crystal; case; method; remark; onset of the O K-edge absorption (where the cross-section reaches 0.25 Mb) [eV]; centroid of the O K-edge absorption (over 528 to 548 eV) [eV]; peak energy of the O K-edge absorption (1st of 2 peaks) [eV]; peak energy of the O K-edge absorption (2nd of 2 peaks) [eV]
a-InGaZnO₄ cooled at a rate of 3 × 10¹² K/s; O atom (neighbours Ga at 1.94 Å (which has 5 O), In at 2.08 Å (5 O), In at 2.20 Å (6 O), In at 2.24 Å (6 O)), defect-free, melt-quenched sample 4, broadened by 1 eV, energy scale aligned to the experimental peak of ZnO; LAK with a full core hole on r²SCAN geometries; "such values missed their lab check; a learned potential made the glass"; 532.01; 538.58; 534.3; 540.2